compound; space group; system; expt.; theory; remark; electrical resistivity at 300 K [micro-ohm cm]
Sr5Mg; P-62m, hexagonal; on the lattice of Ca5Mg; -; PBEsol; doubtful; 87.8
Al; Fm-3m; -2.4% uniaxial strain along [111]; unstrained Al (fcc, Fm-3m): resistivity 2.82 μΩ cm (293 K); PBEsol; doubtful: the cell may not be fully relaxed; 2.3
WRh2; Cmcm, orthorhombic; -; -; PBEsol; -; 22.1
Mg3RhCu2; P4/mmm; -; -; PBEsol; -; 7.0
Mo2RuAl; Immm, orthorhombic; -; -; r2SCAN; -; 11.6
MoCu2; Fd-3m; on the lattice of MoNi2; -; r2SCAN; -; 20.1
Pt7Al; Fm-3m, cubic; -; -; PBEsol; -; 14.5
WMoN; P2/m; -; -; PBEsol; -; 34.1
Zr2Ru3IrSi3; Amm2; -; -; PBEsol; -; 79.1
Mg3Sc3Zn2Al; P-62m, hexagonal; on the lattice of Mg3Y3Zn2Al; -; r2SCAN; -; 47.4
CaPtAl2; R3m, rhombohedral; -; -; r2SCAN; -; 14.3
Heusler Cu2ZnAl; -; -; -; PBEsol; -; 4.7
HfNiSi4; R-3m, rhombohedral; -; -; PBEsol; -; 33.2
Pd5In; P-6m2, hexagonal; on the lattice of Ag5In; -; PBEsol; -; 42.8
Ti3MoSi2; Fmm2, orthorhombic; -; -; r2SCAN; -; 41.5
Zr2PdSb3; P-4m2; -; -; r2SCAN; -; 39.5